Calculated properties

Crystal, Symmetry, System, Functional, Remark, Valence band maximum below the vacuum level [eV]
C3H10N2TeZn, Pbcm, "(001) surface, outermost layer H, subsurface H and N, from the bulk band edges", r²SCAN+rVV10, -, 4.3
Nd2TeS2, P-3m1, "(01-11) surface, ending in S over Nd, from the bulk band edges", r²SCAN+rVV10, 4f levels left out, 5.4
cubic potassium silicofluoride, Fm-3m, "(111) surface, outermost layer K, subsurface 3 F, from the bulk band edges", r²SCAN, -, 8.3
Cu3 O16 P4 Sn1, Pm, "(010) surface, outermost layer 2 O, subsurface CuSnP2O4, from the bulk band edges", HSE06, -, 9.2
Ag2 Cr2 Mn1 Se6, C2/m, "(001) surface, outermost layer a half-occupied layer of Ag, subsurface 3 Se, from the bulk band edges", r²SCAN, -, 4.0
TiSnO4, Cmmm, "(010) surface, ending in O over TiSnO2, from the bulk band edges", r²SCAN, -, 7.5
Al4 O15 Sc2 Sr6, C2, "(201) surface, outermost layer a half-occupied layer of SrO, subsurface SrAlO, from the bulk band edges", HSE06, -, 5.8
Bi2 Cu2 O2 Se1 Te1, P4mm, "(101) surface, outermost layer Se, subsurface Cu, from the bulk band edges", HSE06, -, 5.1